Computed values

## AlF3(01-12) (R-3c)/Al2O3(01-12) (R-3c)
r2SCAN+rVV10 with HSE06 band edges results
valence band step from the substrate to the film: -2.10 eV
conduction band step from the substrate to the film: 0.453 eV

## TiNb3O6(10-11) (R-3)/Ba2TiO4(10-1) (P2_1/c)
r2SCAN+rVV10 with HSE06 band edges results
valence band step from the substrate to the film: 2.45 eV
conduction band step from the substrate to the film: -1.96 eV